{"compound": "ferroelectric LiNbO3", "space_group": "R3c", "system": "(11-20) face, 10.4 Å thick layer", "method": "DFT (PBE)", "electron affinity [eV]": 3.52, "expt.": "LiNbO3 (R3c): electron affinity 1.5 eV"}
{"compound": "monoclinic ordered Hf0.5Ti0.5S2", "space_group": "C2/c", "system": "sheet, number of layers: 1", "method": "DFT (PBE)", "electron affinity [eV]": 5.66}
{"compound": "indium phosphide InP", "system": "(110) film, ≈8-Å-thick layer", "method": "DFT (PBEsol)", "electron affinity [eV]": 3.95}
{"compound": "mercury sulfide HgS", "system": "(110) film, ≈12-Å-thick layer", "method": "WC", "electron affinity [eV]": 5.07}
{"compound": "zinc-blende AlP", "system": "(110) face, 9.7 Å thick layer", "method": "DFT (PBE)", "electron affinity [eV]": 4.66}
{"compound": "orthorhombic C1 Ge2 Si2 Sn1", "space_group": "Imm2", "system": "(100) face, 3.6 Å thick layer", "method": "DFT (PBEsol)", "electron affinity [eV]": 4.01}
{"compound": "monoclinic Ge3 Si1 Sn2", "space_group": "Cm", "system": "(010) face, H-capped slab of thickness 8.4 Å", "method": "DFT (PBEsol)", "electron affinity [eV]": 3.57}
{"compound": "Ti2PtNiGe2", "space_group": "R3m", "system": "(11-20) surface, 8.1 Å film", "method": "DFT (PBEsol)", "electron affinity [eV]": 4.16}
{"compound": "hexagonal La2O3", "space_group": "P-3m1", "system": "(0001) surface, 18.1 Å film", "method": "DFT (r2SCAN)", "electron affinity [eV]": 1.30, "expt.": "La2O3 (P-3m1): electron affinity 1.9 eV"}
{"compound": "hexagonal indium telluride InTe", "space_group": "P6_3/mmc", "system": "sheet, 3-layer slab", "method": "PBE+D3(BJ)", "electron affinity [eV]": 4.20}
{"compound": "Ga2Al3As5", "space_group": "R3m", "system": "(11-20) surface, 6.1 Å film", "method": "DFT (PBE)", "electron affinity [eV]": 4.89}
{"compound": "orthorhombic Al1 As2 In2 Sb1", "space_group": "Imm2", "system": "(010) face, 4.3 Å thick layer", "method": "DFT (r2SCAN)", "electron affinity [eV]": 3.62}